Relaxed structures from a DFT study of these cases:
- bis(ethylcyclopentadienyl)ruthenium adsorbed on a full inhibitor layer of 1,2-ethanedithiol (bound by ethanedithiol + NH2* → C2H5S2* + NH3; 3.4 per nm²) on amorphous Si3N4 with 4.3 NH2 and 4.3 NH per nm²
- the reaction [C2H4S2]H* + Ru(EtCp)2 → [C2H4S2]Ru(EtCp)* + EtCpH (Ru(EtCp)2 = bis(ethylcyclopentadienyl)ruthenium) at a full inhibitor layer of 1,2-ethanedithiol (bound by ethanedithiol + NH2* → C2H5S2* + NH3; 3.4 per nm²) on amorphous Si3N4 with 4.3 NH2 and 4.3 NH per nm²
- the reaction N-H* + Ru(EtCp)2 → N-Ru(EtCp)* + EtCpH (Ru(EtCp)2 = bis(ethylcyclopentadienyl)ruthenium) at a full inhibitor layer of 1,2-ethanedithiol (bound by ethanedithiol + NH2* → C2H5S2* + NH3; 3.4 per nm²) on amorphous Si3N4 with 4.3 NH2 and 4.3 NH per nm²
- bis(ethylcyclopentadienyl)ruthenium adsorbed on a full inhibitor layer of 1,2-ethanedithiol (bound by ethanedithiol + NH2* → C2H5S2* + NH3; 3.4 per nm²), less one molecule per cell, on amorphous Si3N4 with 4.3 NH2 and 4.3 NH per nm²
- the reaction [C2H4S2]H* + Ru(EtCp)2 → [C2H4S2]Ru(EtCp)* + EtCpH (Ru(EtCp)2 = bis(ethylcyclopentadienyl)ruthenium) at a full inhibitor layer of 1,2-ethanedithiol (bound by ethanedithiol + NH2* → C2H5S2* + NH3; 3.4 per nm²), less one molecule per cell, on amorphous Si3N4 with 4.3 NH2 and 4.3 NH per nm²
- the reaction N-H* + Ru(EtCp)2 → N-Ru(EtCp)* + EtCpH (Ru(EtCp)2 = bis(ethylcyclopentadienyl)ruthenium) at a full inhibitor layer of 1,2-ethanedithiol (bound by ethanedithiol + NH2* → C2H5S2* + NH3; 3.4 per nm²), less one molecule per cell, on amorphous Si3N4 with 4.3 NH2 and 4.3 NH per nm²

They can include metastable forms and reference structures, such as a clean host or a free molecule. Learned potentials proposed many of the starting structures, and made any amorphous part.

A slab (C6H37N43S6Si31), relaxed in r2SCAN+rVV10 with the first 39 atoms held:
123
Lattice="10.7284 0 0 0.5929 10.8538 0 0 0 25" pbc="T T F"
H 2.188 4.547 6
H 5.754 2.33 6.18
H 10.494 4.261 6.169
H 3.997 7.335 6.398
H 6.981 8.052 6.418
H 3.483 2.948 6.589
H 6.258 10.457 6.727
H 5.228 4.859 6.786
Si 1.007 4.577 6.898
H 1.956 8.568 7.009
H 10.335 1.802 7.179
N 3.734 6.919 7.282
Si 5.192 1.868 7.478
N 3.711 2.662 7.536
N 8.811 6.255 7.483
H 2.967 10.382 7.474
N 5.474 0.144 7.553
H 8.732 0.884 7.606
H 11.187 8.916 7.608
N 0.959 6.191 7.706
Si 7.428 7.49 7.714
N 8.138 0.096 7.828
Si 4.791 5.75 7.882
Si 2.231 7.385 7.867
N 10.335 8.554 8.019
N 1.193 3.546 8.275
Si 10.277 6.88 8.401
N 3.258 10.443 8.433
Si 10.619 2.415 8.501
N 6.178 6.616 8.522
Si 6.697 0.455 8.707
N 6.376 2.136 8.839
Si 2.889 3.427 8.774
Si 9.291 9.658 8.783
Si 8.696 4.95 8.914
N 7.897 8.588 8.904
N 9.094 3.269 8.985
N 3.942 4.813 9.137
N 2.371 7.853 9.543
Si 2.262 0.797 9.614
N 0.541 1.14 9.555
Si 3.485 9.26 9.629
Si 7.498 3.029 9.842
N 9.8 5.952 9.781
N 7.274 4.741 9.893
N 3.067 2.268 10.007
N 4.981 8.629 10.007
Si 6.638 8.922 10.039
Si 6.424 6.198 10.217
N 7.099 10.534 10.341
N 9.641 10.534 10.312
Si 3.925 5.088 10.826
N 3.432 10.561 10.8
Si 10.523 0.28 10.892
Si 1.965 7.068 11.096
N 7.033 7.593 11.102
N 5.011 6.283 11.24
N 2.302 5.34 11.287
Si 10.038 5.766 11.444
N 7.787 2.472 11.468
Si 8.42 10.352 11.509
Si 3.642 2.45 11.637
N 4.627 3.79 11.616
Si 4.701 7.939 11.618
N 0.968 9.706 11.614
N 11.098 7.085 11.689
N 10.515 4.136 11.846
N 3.037 7.991 12.134
N 4.732 1.27 12.252
N 10.481 1.376 12.254
Si 9.43 2.777 12.295
Si 4.376 10.706 12.25
Si 1.437 4.259 12.387
Si 10.643 8.582 12.403
N 8.962 8.873 12.35
H 5.081 3.999 12.505
N 8.741 6.047 12.522
Si 7.923 7.524 12.538
Si 6.447 1.787 12.556
N 2.203 2.701 12.603
N 5.268 9.278 12.587
Si 2.136 9.349 12.843
N 7.37 0.391 12.897
H 8.545 5.338 13.218
Si 1.251 1.368 13.251
N 2.943 10.82 13.301
H 5.702 9.183 13.499
H 7.847 10.687 13.733
N 6.202 2.914 13.824
N 9.057 3.196 13.935
H 3.689 5.753 13.893
N 0.867 8.741 13.858
H 7.015 3.431 14.137
S 1.379 5.209 14.325
H 9.835 3.638 14.415
H 1.059 7.927 14.435
H 8.735 2.433 14.521
S 6.924 7.515 14.463
H 5.656 2.577 14.608
H 3.52 4.15 14.639
C 3.176 5.188 14.677
H 3.455 1.768 14.897
H 9.263 7.116 15.027
H 9.055 9.621 15.099
S 0.608 1.557 15.289
H 4.224 7.938 15.383
C 8.427 7.592 15.544
H 5.195 10.396 15.736
H 2.696 10.597 15.789
C 3.312 1.526 15.951
C 3.504 5.774 16.038
C 8.769 9.013 15.959
C 2.014 0.765 16.156
S 3.224 7.567 16.205
H 11.117 9.07 16.212
H 4.552 5.573 16.269
H 8.189 6.982 16.415
S 4.778 0.61 16.536
H 3.309 2.462 16.513
H 7.918 9.482 16.457
H 2.892 5.318 16.819
S 10.15 9.043 17.147
H 1.731 0.736 17.209

A slab (C6H37N43S6Si31), relaxed in r2SCAN+rVV10 with the first 39 atoms held:
123
Lattice="10.7284 0 0 0.5929 10.8538 0 0 0 25" pbc="T T F"
H 2.188 4.547 6
H 5.754 2.33 6.18
H 10.494 4.261 6.169
H 3.997 7.335 6.398
H 6.981 8.052 6.418
H 3.483 2.948 6.589
H 6.258 10.457 6.727
H 5.228 4.859 6.786
Si 1.007 4.577 6.898
H 1.956 8.568 7.009
H 10.335 1.802 7.179
N 3.734 6.919 7.282
Si 5.192 1.868 7.478
N 3.711 2.662 7.536
N 8.811 6.255 7.483
H 2.967 10.382 7.474
N 5.474 0.144 7.553
H 8.732 0.884 7.606
H 11.187 8.916 7.608
N 0.959 6.191 7.706
Si 7.428 7.49 7.714
N 8.138 0.096 7.828
Si 4.791 5.75 7.882
Si 2.231 7.385 7.867
N 10.335 8.554 8.019
N 1.193 3.546 8.275
Si 10.277 6.88 8.401
N 3.258 10.443 8.433
Si 10.619 2.415 8.501
N 6.178 6.616 8.522
Si 6.697 0.455 8.707
N 6.376 2.136 8.839
Si 2.889 3.427 8.774
Si 9.291 9.658 8.783
Si 8.696 4.95 8.914
N 7.897 8.588 8.904
N 9.094 3.269 8.985
N 3.942 4.813 9.137
N 2.371 7.853 9.543
Si 2.256 0.794 9.617
N 0.535 1.148 9.573
Si 3.478 9.261 9.639
Si 7.495 3.03 9.847
N 9.798 5.957 9.777
N 7.277 4.748 9.901
N 3.075 2.262 9.997
N 4.977 8.631 9.988
Si 6.625 8.934 10.017
Si 6.411 6.202 10.218
N 7.1 10.536 10.345
N 9.648 10.525 10.312
Si 3.934 5.077 10.824
N 3.411 10.564 10.811
Si 10.525 0.275 10.912
Si 1.995 7.071 11.099
N 6.961 7.633 11.142
N 5.005 6.275 11.235
N 2.315 5.337 11.286
Si 10.05 5.759 11.432
N 7.781 2.464 11.471
Si 8.428 10.308 11.5
Si 3.655 2.439 11.62
N 4.65 3.773 11.598
Si 4.762 7.947 11.628
N 0.963 9.69 11.613
N 0.395 7.061 11.687
N 10.518 4.123 11.82
N 3.068 8.008 12.125
N 4.723 1.249 12.241
N 10.474 1.361 12.3
Si 9.425 2.777 12.29
N 8.975 8.828 12.324
Si 4.334 10.701 12.284
Si 1.439 4.254 12.359
Si 10.652 8.551 12.391
Si 6.436 1.743 12.548
H 5.104 3.992 12.483
N 8.75 6.037 12.507
Si 7.917 7.501 12.549
N 2.212 2.708 12.573
N 5.208 9.276 12.673
Si 2.133 9.341 12.844
N 7.279 0.287 12.877
H 6.127 9.487 13.042
H 8.458 5.259 13.089
Si 1.278 1.408 13.277
N 2.901 10.821 13.327
H 7.635 0.045 13.793
N 6.208 2.827 13.845
N 0.859 8.724 13.848
N 9.006 3.244 13.907
H 3.715 5.595 13.882
H 6.979 3.379 14.193
S 1.379 5.175 14.315
H 9.819 3.634 14.379
S 6.809 7.453 14.403
H 8.732 2.45 14.483
H 5.512 2.607 14.541
H 1.043 7.958 14.486
H 3.452 4.034 14.699
C 3.171 5.09 14.685
H 8.721 6.082 15.055
H 4.154 7.863 15.188
S 0.928 1.917 15.334
H 9.454 8.508 15.334
H 0.807 10.442 15.255
C 8.099 6.824 15.556
C 0.545 0.267 16.039
C 3.522 5.723 16.018
S 3.249 7.519 16.125
C 8.943 7.95 16.122
H 4.573 5.519 16.235
H 7.551 6.321 16.354
H 10.943 6.69 16.418
H 2.063 10.716 16.458
S 8.546 0.794 16.574
H 8.696 2.126 16.667
H 8.32 8.652 16.679
H 2.926 5.291 16.824
C 10.226 0.34 17.132
S 10.17 7.33 17.316
H 10.709 10.195 17.563
H 10.505 1.021 17.936

A slab (C6H37N43S6Si31), relaxed in r2SCAN+rVV10 with the first 39 atoms held:
123
Lattice="10.7284 0 0 0.5929 10.8538 0 0 0 25" pbc="T T F"
H 2.188 4.547 6
H 5.754 2.33 6.18
H 10.494 4.261 6.169
H 3.997 7.335 6.398
H 6.981 8.052 6.418
H 3.483 2.948 6.589
H 6.258 10.457 6.727
H 5.228 4.859 6.786
Si 1.007 4.577 6.898
H 1.956 8.568 7.009
H 10.335 1.802 7.179
N 3.734 6.919 7.282
Si 5.192 1.868 7.478
N 3.711 2.662 7.536
N 8.811 6.255 7.483
H 2.967 10.382 7.474
N 5.474 0.144 7.553
H 8.732 0.884 7.606
H 11.187 8.916 7.608
N 0.959 6.191 7.706
Si 7.428 7.49 7.714
N 8.138 0.096 7.828
Si 4.791 5.75 7.882
Si 2.231 7.385 7.867
N 10.335 8.554 8.019
N 1.193 3.546 8.275
Si 10.277 6.88 8.401
N 3.258 10.443 8.433
Si 10.619 2.415 8.501
N 6.178 6.616 8.522
Si 6.697 0.455 8.707
N 6.376 2.136 8.839
Si 2.889 3.427 8.774
Si 9.291 9.658 8.783
Si 8.696 4.95 8.914
N 7.897 8.588 8.904
N 9.094 3.269 8.985
N 3.942 4.813 9.137
N 2.371 7.853 9.543
Si 2.259 0.798 9.617
N 0.539 1.148 9.571
Si 3.479 9.262 9.634
Si 7.501 3.025 9.847
N 9.801 5.952 9.778
N 7.276 4.739 9.898
N 3.08 2.261 9.997
N 4.977 8.639 10.021
Si 6.636 8.92 10.035
Si 6.42 6.195 10.215
N 7.098 10.531 10.337
N 9.645 10.538 10.318
Si 3.928 5.086 10.824
N 3.418 10.562 10.81
Si 10.526 0.284 10.914
Si 1.965 7.062 11.094
N 7.028 7.591 11.093
N 5.007 6.284 11.238
N 2.302 5.335 11.277
Si 10.031 5.753 11.439
N 7.794 2.454 11.471
Si 8.418 10.344 11.505
Si 3.66 2.449 11.621
N 4.645 3.787 11.6
Si 4.699 7.937 11.625
N 0.961 9.69 11.606
N 11.098 7.069 11.691
N 10.505 4.119 11.826
N 3.031 7.983 12.142
N 4.732 1.263 12.245
N 10.504 1.359 12.307
Si 9.433 2.762 12.318
N 8.955 8.858 12.347
Si 4.368 10.703 12.26
Si 1.429 4.25 12.357
Si 10.633 8.566 12.388
H 5.111 4.001 12.481
N 8.74 6.04 12.52
Si 7.909 7.511 12.532
Si 6.451 1.77 12.559
N 2.217 2.712 12.57
N 5.269 9.273 12.606
Si 2.128 9.347 12.832
N 7.369 0.373 12.897
H 8.489 5.296 13.16
Si 1.305 1.4 13.283
N 2.934 10.804 13.323
H 5.544 9.162 13.577
H 7.815 10.649 13.714
N 6.194 2.886 13.828
N 9.031 3.186 13.946
N 0.848 8.751 13.856
H 3.687 5.554 14.076
H 7.004 3.351 14.219
S 1.309 5.178 14.3
H 9.812 3.653 14.401
S 6.889 7.469 14.442
H 8.828 2.37 14.527
H 5.49 2.659 14.514
H 1.023 7.962 14.473
H 3.316 3.965 14.794
C 3.06 5.028 14.803
H 10.193 10.116 14.907
H 9.241 7.604 14.994
S 1.068 1.944 15.352
H 8.59 6.005 15.388
C 8.394 7.076 15.439
H 4.022 7.755 15.542
H 1.809 10.391 15.581
S 8.974 0.032 15.83
C 3.29 5.584 16.195
C 0.992 0.358 16.26
S 3.029 7.378 16.37
H 4.308 5.352 16.514
H 2.601 5.129 16.909
C 8.22 7.532 16.871
H 8.021 8.602 16.918
C 10.393 0.135 16.963
H 1.787 0.402 17.008
H 10.568 7.824 17.057
H 7.405 6.999 17.366
H 10.163 0.959 17.641
H 11.043 10.075 17.56
S 9.712 7.142 17.839

A slab (C20H55N43RuS6Si31), relaxed in r2SCAN+rVV10 with the first 39 atoms held:
156
Lattice="10.7284 0 0 0.5929 10.8538 0 0 0 30" pbc="T T F"
H 2.188 4.547 6
H 5.754 2.33 6.18
H 10.494 4.261 6.169
H 3.997 7.335 6.398
H 6.981 8.052 6.417
H 3.483 2.948 6.589
H 6.258 10.457 6.727
H 5.228 4.859 6.786
Si 1.007 4.577 6.898
H 1.956 8.568 7.009
H 10.335 1.802 7.178
N 3.734 6.919 7.282
Si 5.192 1.868 7.478
N 3.711 2.662 7.536
N 8.811 6.255 7.483
H 2.967 10.382 7.474
N 5.474 0.144 7.553
H 8.732 0.884 7.606
H 11.187 8.916 7.608
N 0.959 6.191 7.706
Si 7.428 7.49 7.714
N 8.138 0.096 7.828
Si 4.791 5.75 7.882
Si 2.231 7.385 7.867
N 10.335 8.554 8.019
N 1.193 3.546 8.275
Si 10.277 6.88 8.401
N 3.258 10.443 8.433
Si 10.619 2.415 8.501
N 6.178 6.616 8.522
Si 6.697 0.455 8.707
N 6.376 2.136 8.839
Si 2.889 3.427 8.774
Si 9.291 9.658 8.783
Si 8.696 4.95 8.914
N 7.897 8.588 8.904
N 9.094 3.269 8.985
N 3.942 4.813 9.137
N 2.371 7.853 9.543
Si 2.264 0.802 9.617
N 0.547 1.168 9.581
Si 3.472 9.262 9.636
N 9.798 5.961 9.772
Si 7.482 3.019 9.889
N 7.279 4.747 9.909
N 3.085 2.273 10.009
N 4.973 8.628 9.97
Si 6.617 8.937 10
Si 6.416 6.201 10.22
N 7.093 10.534 10.323
N 9.647 10.57 10.29
Si 3.943 5.07 10.822
N 3.411 10.567 10.807
Si 10.515 0.311 10.911
Si 2.016 7.068 11.097
N 5.007 6.27 11.237
N 6.931 7.649 11.154
N 2.334 5.337 11.296
Si 10.066 5.765 11.423
N 7.744 2.46 11.532
Si 8.425 10.321 11.459
Si 3.667 2.438 11.636
N 4.669 3.776 11.634
Si 4.778 7.951 11.612
N 0.972 9.719 11.586
N 0.419 7.064 11.673
N 10.541 4.129 11.806
N 3.081 8.021 12.118
N 4.714 1.241 12.248
N 9.005 8.828 12.23
N 10.448 1.392 12.313
Si 9.385 2.824 12.313
Si 10.669 8.564 12.34
Si 4.321 10.705 12.277
Si 1.444 4.26 12.358
H 5.061 4.089 12.513
N 8.753 6.048 12.475
Si 7.953 7.521 12.518
N 2.22 2.716 12.588
Si 6.407 1.669 12.748
N 5.216 9.282 12.662
Si 2.134 9.355 12.822
H 6.182 9.551 12.824
N 7.245 0.189 12.869
H 8.533 5.267 13.098
Si 1.256 1.42 13.256
N 2.887 10.835 13.326
N 8.896 3.425 13.834
N 0.857 8.737 13.814
H 8.189 10.704 13.756
H 3.721 5.631 13.885
H 7.964 3.157 14.2
N 6.347 2.39 14.291
S 1.385 5.2 14.319
H 5.674 3.144 14.379
H 1.054 7.945 14.416
H 9.589 3.653 14.535
S 7.007 7.615 14.453
C 3.173 5.166 14.71
H 5.543 10.121 14.657
H 3.473 4.115 14.798
H 8.936 1.732 15.023
H 9.033 6.367 14.98
H 4.387 7.902 15.126
H 9.798 8.792 15.209
H 3.498 1.479 15.327
S 0.852 1.981 15.299
H 0.851 10.457 15.335
H 7.081 4.571 15.414
C 8.434 7.11 15.508
C 5.497 10.599 15.619
S 8.389 0.734 15.762
C 4.13 0.901 15.98
C 3.497 5.886 16.008
S 3.358 7.702 15.975
C 9.294 8.249 16.006
C 0.367 0.391 16.083
Ru 6.188 1.412 16.339
H 4.519 5.641 16.296
H 0.473 6.858 16.337
H 7.982 6.624 16.363
C 6.993 4.505 16.502
H 8.701 8.966 16.574
H 1.176 0.101 16.755
H 6.582 5.476 16.818
H 2.838 5.552 16.814
H 6.761 9.251 16.831
C 6.126 10.121 16.786
C 9.817 0.578 16.883
C 6.06 3.442 17.018
H 5.004 3.685 17.086
H 9.187 4.81 17.072
C 8.277 4.247 17.236
S 10.529 7.64 17.204
C 4.305 1.106 17.374
H 9.868 1.46 17.514
H 10.227 10.552 17.504
C 5.193 0.099 17.886
H 3.853 1.895 17.96
C 6.744 2.732 18.044
H 0.192 3.265 18.234
C 8.105 3.285 18.161
H 6.261 2.327 18.925
H 7.699 9.215 19.014
H 7.687 0.027 19.102
C 10.42 3.547 19.165
H 10.348 4.636 19.174
C 9.039 2.914 19.268
C 6.14 10.7 19.315
H 9.12 1.824 19.351
C 7.556 10.175 19.514
H 5.42 9.974 19.712
H 5.396 0.758 19.899
H 0.326 3.242 19.999
H 8.567 3.223 20.21
H 7.777 10.028 20.572

A slab (C13H45N43RuS6Si31), relaxed in r2SCAN+rVV10 with the first 39 atoms held:
139
Lattice="10.7284 0 0 0.5929 10.8538 0 0 0 30" pbc="T T F"
H 2.188 4.547 6
H 5.754 2.33 6.18
H 10.494 4.261 6.169
H 3.997 7.335 6.398
H 6.981 8.052 6.417
H 3.483 2.948 6.589
H 6.258 10.457 6.727
H 5.228 4.859 6.786
Si 1.007 4.577 6.898
H 1.956 8.568 7.009
H 10.335 1.802 7.178
N 3.734 6.919 7.282
Si 5.192 1.868 7.478
N 3.711 2.662 7.536
N 8.811 6.255 7.483
H 2.967 10.382 7.474
N 5.474 0.144 7.553
H 8.732 0.884 7.606
H 11.187 8.916 7.608
N 0.959 6.191 7.706
Si 7.428 7.49 7.714
N 8.138 0.096 7.828
Si 4.791 5.75 7.882
Si 2.231 7.385 7.867
N 10.335 8.554 8.019
N 1.193 3.546 8.275
Si 10.277 6.88 8.401
N 3.258 10.443 8.433
Si 10.619 2.415 8.501
N 6.178 6.616 8.522
Si 6.697 0.455 8.707
N 6.376 2.136 8.839
Si 2.889 3.427 8.774
Si 9.291 9.658 8.783
Si 8.696 4.95 8.914
N 7.897 8.588 8.904
N 9.094 3.269 8.985
N 3.942 4.813 9.137
N 2.371 7.853 9.543
Si 2.259 0.8 9.621
N 0.54 1.163 9.588
Si 3.471 9.264 9.641
N 9.799 5.961 9.775
Si 7.487 3.024 9.867
N 7.278 4.747 9.906
N 3.08 2.272 10.005
N 4.971 8.635 9.988
Si 6.618 8.932 10.005
Si 6.412 6.201 10.218
N 7.101 10.529 10.321
N 9.657 10.54 10.301
Si 3.936 5.078 10.82
N 3.401 10.566 10.817
Si 10.52 0.3 10.927
Si 2.002 7.078 11.102
N 6.944 7.638 11.144
N 5.002 6.276 11.235
N 2.325 5.344 11.291
Si 10.064 5.768 11.429
N 7.757 2.456 11.498
Si 8.431 10.303 11.462
Si 3.668 2.439 11.627
N 4.666 3.782 11.626
Si 4.768 7.951 11.627
N 0.958 9.713 11.628
N 0.405 7.075 11.688
N 10.543 4.127 11.801
N 3.069 8.021 12.129
N 4.724 1.242 12.218
N 10.462 1.395 12.324
Si 9.394 2.821 12.305
N 8.971 8.819 12.29
Si 4.328 10.707 12.286
Si 1.445 4.259 12.355
Si 10.649 8.563 12.394
H 5.079 4.094 12.496
N 8.757 6.035 12.491
Si 7.925 7.489 12.534
N 2.226 2.716 12.586
Si 6.434 1.695 12.652
N 5.2 9.28 12.685
N 7.321 0.26 12.849
Si 2.128 9.35 12.855
H 6.133 9.495 13.01
H 8.552 5.241 13.105
Si 1.275 1.42 13.272
N 2.898 10.832 13.343
H 7.949 10.583 13.708
N 8.907 3.412 13.831
H 3.721 5.707 13.828
N 0.851 8.741 13.86
N 6.262 2.462 14.172
H 5.378 2.96 14.227
H 7.986 3.174 14.209
S 1.408 5.207 14.309
S 6.805 7.449 14.39
H 9.617 3.504 14.547
H 1.03 7.969 14.493
H 9.214 1.179 14.634
C 3.207 5.191 14.643
H 3.523 4.143 14.663
H 8.572 5.897 15.054
H 4.239 7.965 15.119
S 0.926 1.988 15.329
H 9.525 8.264 15.283
C 8.032 6.707 15.544
H 1.054 10.441 15.501
S 8.498 0.501 15.561
H 3.712 0.587 15.831
Ru 6.422 1.477 15.982
C 3.57 5.845 15.966
S 3.318 7.646 16.051
C 8.98 7.76 16.082
C 0.442 0.435 16.189
H 4.62 5.633 16.182
H 7.437 6.274 16.35
H 10.858 6.332 16.404
C 4.458 0.906 16.548
H 8.426 8.531 16.622
H 4.131 3.114 16.692
C 9.802 0.569 16.842
H 2.971 5.434 16.783
H 1.195 0.266 16.961
C 4.689 2.237 16.986
H 6.085 9.834 17.064
C 5.423 0.05 17.197
S 10.165 7.078 17.286
H 9.706 1.492 17.416
H 10.215 10.569 17.499
C 5.83 2.225 17.877
H 6.367 4.274 17.912
C 6.225 0.86 18.055
C 6.392 3.411 18.584
H 7.038 0.522 18.681
H 7.444 3.225 18.82
H 4.57 3.948 19.639
C 5.615 3.73 19.864
H 6.043 4.597 20.369
H 5.639 2.884 20.552

A slab (C6H37N43S6Si31), relaxed in r2SCAN+rVV10 with the first 39 atoms held:
123
Lattice="10.7284 0 0 0.5929 10.8538 0 0 0 25" pbc="T T F"
H 2.188 4.547 6
H 5.754 2.33 6.18
H 10.494 4.261 6.169
H 3.997 7.335 6.398
H 6.981 8.052 6.418
H 3.483 2.948 6.589
H 6.258 10.457 6.727
H 5.228 4.859 6.786
Si 1.007 4.577 6.898
H 1.956 8.568 7.009
H 10.335 1.802 7.179
N 3.734 6.919 7.282
Si 5.192 1.868 7.478
N 3.711 2.662 7.536
N 8.811 6.255 7.483
H 2.967 10.382 7.474
N 5.474 0.144 7.553
H 8.732 0.884 7.606
H 11.187 8.916 7.608
N 0.959 6.191 7.706
Si 7.428 7.49 7.714
N 8.138 0.096 7.828
Si 4.791 5.75 7.882
Si 2.231 7.385 7.867
N 10.335 8.554 8.019
N 1.193 3.546 8.275
Si 10.277 6.88 8.401
N 3.258 10.443 8.433
Si 10.619 2.415 8.501
N 6.178 6.616 8.522
Si 6.697 0.455 8.707
N 6.376 2.136 8.839
Si 2.889 3.427 8.774
Si 9.291 9.658 8.783
Si 8.696 4.95 8.914
N 7.897 8.588 8.904
N 9.094 3.269 8.985
N 3.942 4.813 9.137
N 2.371 7.853 9.543
Si 2.261 0.797 9.614
N 0.54 1.136 9.554
Si 3.486 9.26 9.629
Si 7.5 3.027 9.843
N 9.797 5.96 9.78
N 7.275 4.74 9.895
N 3.064 2.269 10.011
N 4.983 8.632 10.006
Si 6.64 8.923 10.039
Si 6.424 6.198 10.216
N 7.099 10.535 10.342
N 9.643 10.532 10.314
Si 3.926 5.088 10.826
N 3.428 10.56 10.8
Si 10.525 0.277 10.894
Si 1.97 7.062 11.098
N 7.03 7.594 11.102
N 5.012 6.281 11.238
N 2.3 5.334 11.285
Si 10.036 5.759 11.439
N 7.793 2.46 11.464
Si 8.422 10.35 11.512
Si 3.645 2.452 11.64
N 4.626 3.791 11.616
Si 4.712 7.938 11.616
N 0.963 9.698 11.616
N 11.108 7.067 11.713
N 10.516 4.125 11.814
N 3.045 7.987 12.131
Si 4.38 10.706 12.248
N 4.733 1.272 12.255
N 10.491 1.371 12.259
Si 9.435 2.773 12.292
Si 1.433 4.252 12.38
Si 10.645 8.574 12.409
N 8.967 8.867 12.353
H 5.115 3.996 12.487
N 8.745 6.043 12.519
Si 7.922 7.518 12.541
Si 6.453 1.783 12.562
N 2.208 2.707 12.616
N 5.275 9.281 12.584
Si 2.144 9.344 12.827
N 7.375 0.387 12.905
H 8.531 5.326 13.202
Si 1.258 1.367 13.259
N 2.941 10.815 13.296
H 5.669 9.179 13.515
H 7.818 10.674 13.729
N 6.211 2.924 13.809
N 9.07 3.196 13.926
N 0.891 8.723 13.865
H 7.013 3.439 14.149
S 1.226 5.178 14.335
H 4.26 5.712 14.34
H 9.827 3.698 14.386
S 6.89 7.481 14.435
H 1.06 7.871 14.393
H 8.774 2.441 14.534
H 5.551 2.726 14.547
H 2.989 3.641 14.879
H 3.54 1.428 14.993
H 9.211 7.029 15.039
H 8.967 9.549 15.102
S 0.67 1.585 15.317
C 2.666 4.594 15.296
C 3.806 5.594 15.327
C 8.372 7.515 15.542
H 4.833 9.797 15.62
H 3.473 6.579 15.659
H 2.472 10.407 15.736
C 3.348 1.111 16.017
C 8.718 8.932 15.965
H 11.059 9.116 16.113
C 1.94 0.556 16.154
H 2.284 4.407 16.301
S 5.161 5.011 16.405
H 8.099 6.899 16.401
H 7.88 9.392 16.49
S 5.22 10.752 16.485
H 3.51 1.969 16.672
S 10.149 8.979 17.096
H 1.629 0.515 17.2
H 4.435 4.957 17.535
